DFT results

Task: estimate the HSE06 result for Ga4Se4TeS in Imm2 (1 + 1 superlattice).
Answer: strong optical absorption onset E_onset at 10 μm⁻¹ 3.592 eV, reflectance at 589 nm 18.38 %, index of refraction n for 589 nm light 2.501, extinction coefficient k at 589 nm 0.000, index of refraction n for 193 nm light 2.486 and extinction coefficient k at 193 nm 1.757

Q: What does r2SCAN give for ZnIrVMg in F-43m, No. 216?
A: The strong optical absorption onset E_onset at 10 μm⁻¹ is 0.786 eV, the reflectance at 589 nm is 59.48 %, the index of refraction n for 589 nm light is 2.764, the extinction coefficient k at 589 nm is 3.622, the index of refraction n for 193 nm light is 1.271 and the extinction coefficient k at 193 nm is 2.140.

Task: estimate the r2SCAN+D3(BJ) result for SnGeSe4 in I-4, No. 82 (1 + 1 superlattice).
Answer: strong optical absorption onset E_onset at 10 μm⁻¹ 2.326 eV, reflectance at 589 nm 28.45 %, index of refraction n for 589 nm light 3.282, extinction coefficient k at 589 nm 0.115, index of refraction n for 193 nm light 1.855 and extinction coefficient k at 193 nm 1.845

Task: estimate the M08-SO result for Be8CoIrAl2 in P-4m2 (2 + 2 superlattice).
Answer: strong optical absorption onset E_onset at 10 μm⁻¹ 3.423 eV, reflectance at 589 nm 33.41 %, index of refraction n for 589 nm light 3.740, extinction coefficient k at 589 nm 0.000, index of refraction n for 193 nm light 3.496 and extinction coefficient k at 193 nm 2.601

Q: What does HSE06 give for dipotassium peroxide in Cmce, No. 64?
A: The strong optical absorption onset E_onset at 10 μm⁻¹ is 4.968 eV, the reflectance at 589 nm is 4.953 %, the index of refraction n for 589 nm light is 1.573, the extinction coefficient k at 589 nm is 0.000, the index of refraction n for 193 nm light is 1.676 and the extinction coefficient k at 193 nm is 0.129.

Task: estimate the r2SCAN result for SnCu2MgSe2S2 in P2, No. 3 (1 + 1 superlattice).
Answer: strong optical absorption onset E_onset at 10 μm⁻¹ 1.357 eV, reflectance at 589 nm 22.84 %, index of refraction n for 589 nm light 2.639, extinction coefficient k at 589 nm 0.662, index of refraction n for 193 nm light 2.505 and extinction coefficient k at 193 nm 1.567

Q: What does HSE06 give for Pb3SnSe2Te2 in Cm?
A: The strong optical absorption onset E_onset at 10 μm⁻¹ is 1.469 eV, the reflectance at 589 nm is 57.18 %, the index of refraction n for 589 nm light is 6.131, the extinction coefficient k at 589 nm is 2.535, the index of refraction n for 193 nm light is 1.078 and the extinction coefficient k at 193 nm is 1.505.

Task: estimate the HSEsol result for germanium disulphide in P42/nmc, No. 137.
Answer: strong optical absorption onset E_onset at 10 μm⁻¹ 4.276 eV, reflectance at 589 nm 18.99 %, index of refraction n for 589 nm light 2.545, extinction coefficient k at 589 nm 0.000, index of refraction n for 193 nm light 2.748 and extinction coefficient k at 193 nm 2.221
In the lab, GeS2 (amorphous) shows a refractive index of 2.1635 (at 532 nm).

Task: estimate the r2SCAN result for CsScCdS3 in Cmcm.
Answer: strong optical absorption onset E_onset at 10 μm⁻¹ 3.047 eV, reflectance at 589 nm 19.21 %, index of refraction n for 589 nm light 2.560, extinction coefficient k at 589 nm 0.000, index of refraction n for 193 nm light 1.869 and extinction coefficient k at 193 nm 1.277

Q: What does PBEsol give for Al2SbAs in P-421m, No. 113 (2 + 2 superlattice)?
A: The strong optical absorption onset E_onset at 10 μm⁻¹ is 2.228 eV, the reflectance at 589 nm is 38.43 %, the index of refraction n for 589 nm light is 4.252, the extinction coefficient k at 589 nm is 0.200, the index of refraction n for 193 nm light is 0.986 and the extinction coefficient k at 193 nm is 2.423.

Task: estimate the N12-SX result for Rb3Cs3TeSe5 in P31m, No. 157 (1 + 1 superlattice).
Answer: strong optical absorption onset E_onset at 10 μm⁻¹ 3.949 eV, reflectance at 589 nm 10.84 %, index of refraction n for 589 nm light 1.982, extinction coefficient k at 589 nm 0.001, index of refraction n for 193 nm light 1.990 and extinction coefficient k at 193 nm 1.594

Task: estimate the PBEsol result for Ge2STe in Pm, No. 6.
Answer: strong optical absorption onset E_onset at 10 μm⁻¹ 0.803 eV, reflectance at 589 nm 47.70 %, extinction coefficient k at 589 nm 2.008, index of refraction n for 193 nm light 1.076 and extinction coefficient k at 193 nm 2.101

Task: estimate the r2SCAN result for GaAlTe3 in Pmm2, No. 25 (2 + 2 superlattice).
Answer: strong optical absorption onset E_onset at 10 μm⁻¹ 2.805 eV, reflectance at 589 nm 25.95 %, index of refraction n for 589 nm light 3.075, extinction coefficient k at 589 nm 0.073, index of refraction n for 193 nm light 1.633 and extinction coefficient k at 193 nm 2.161

Task: estimate the sX-LDA result for AgAuO2 in P2/m (1 + 1 superlattice).
Answer: strong optical absorption onset E_onset at 10 μm⁻¹ 1.188 eV, reflectance at 589 nm 31.45 %, index of refraction n for 589 nm light 3.255, extinction coefficient k at 589 nm 0.943, index of refraction n for 193 nm light 1.873 and extinction coefficient k at 193 nm 1.392

Task: estimate the r2SCAN result for HfZr2GeO8 in I-4, No. 82 (1 + 1 superlattice).
Answer: strong optical absorption onset E_onset at 10 μm⁻¹ 5.112 eV, reflectance at 589 nm 14.03 %, index of refraction n for 589 nm light 2.197, extinction coefficient k at 589 nm 0.000, index of refraction n for 193 nm light 2.744 and extinction coefficient k at 193 nm 0.903

Q: What does r2SCAN+rVV10 give for SnZrS4 in C2/m, No. 12?
A: The strong optical absorption onset E_onset at 10 μm⁻¹ is 1.895 eV, the reflectance at 589 nm is 33.21 %, the index of refraction n for 589 nm light is 3.492, the extinction coefficient k at 589 nm is 0.856, the index of refraction n for 193 nm light is 2.445 and the extinction coefficient k at 193 nm is 2.309.

Q: What does rSCAN give for lead disulfide in Pnnm, No. 58?
A: The strong optical absorption onset E_onset at 10 μm⁻¹ is 1.424 eV, the reflectance at 589 nm is 27.15 %, the index of refraction n for 589 nm light is 3.041, the extinction coefficient k at 589 nm is 0.607, the index of refraction n for 193 nm light is 1.618 and the extinction coefficient k at 193 nm is 1.518.

Task: estimate the r2SCAN result for SnPb3SeSTe2 in Cm, No. 8 (1 + 1 superlattice).
Answer: strong optical absorption onset E_onset at 10 μm⁻¹ 1.331 eV, reflectance at 589 nm 55.34 %, index of refraction n for 589 nm light 5.847, extinction coefficient k at 589 nm 2.341, index of refraction n for 193 nm light 1.015 and extinction coefficient k at 193 nm 1.645

Q: What does DD-RSH-CAM give for Sr2H2O2ClBr in P3m1, No. 156?
A: The strong optical absorption onset E_onset at 10 μm⁻¹ is 8.616 eV, the reflectance at 589 nm is 5.426 %, the index of refraction n for 589 nm light is 1.607, the extinction coefficient k at 589 nm is 0.000, the index of refraction n for 193 nm light is 1.768 and the extinction coefficient k at 193 nm is 0.000.

Q: What does HSE06 give for molybdenum(IV) oxide in R3m, No. 160?
A: The strong optical absorption onset E_onset at 10 μm⁻¹ is 2.487 eV, the reflectance at 589 nm is 31.13 %, the index of refraction n for 589 nm light is 3.524, the extinction coefficient k at 589 nm is 0.026, the index of refraction n for 193 nm light is 2.161 and the extinction coefficient k at 193 nm is 1.004.

Q: What does PBEsol give for ScCuS2 in I-42d, No. 122?
A: The strong optical absorption onset E_onset at 10 μm⁻¹ is 1.918 eV, the reflectance at 589 nm is 38.23 %, the index of refraction n for 589 nm light is 4.025, the extinction coefficient k at 589 nm is 0.900, the index of refraction n for 193 nm light is 1.834 and the extinction coefficient k at 193 nm is 1.462.

Task: estimate the HSE06 result for CdZnC2N4 in R-3m, No. 166 (1 + 1 superlattice).
Answer: strong optical absorption onset E_onset at 10 μm⁻¹ 5.216 eV, reflectance at 589 nm 12.52 %, index of refraction n for 589 nm light 2.095, extinction coefficient k at 589 nm 0.000, index of refraction n for 193 nm light 2.161 and extinction coefficient k at 193 nm 1.381

Task: estimate the mTASK result for Al2SeSBr2 in Pm, No. 6.
Answer: strong optical absorption onset E_onset at 10 μm⁻¹ 6.632 eV, reflectance at 589 nm 8.878 %, index of refraction n for 589 nm light 1.849, extinction coefficient k at 589 nm 0.000, index of refraction n for 193 nm light 2.448 and extinction coefficient k at 193 nm 0.099

Q: What does r2SCAN give for TiGeO4 in I41/a, No. 88?
A: The strong optical absorption onset E_onset at 10 μm⁻¹ is 3.177 eV, the reflectance at 589 nm is 19.53 %, the index of refraction n for 589 nm light is 2.583, the extinction coefficient k at 589 nm is 0.000, the index of refraction n for 193 nm light is 2.261 and the extinction coefficient k at 193 nm is 1.541.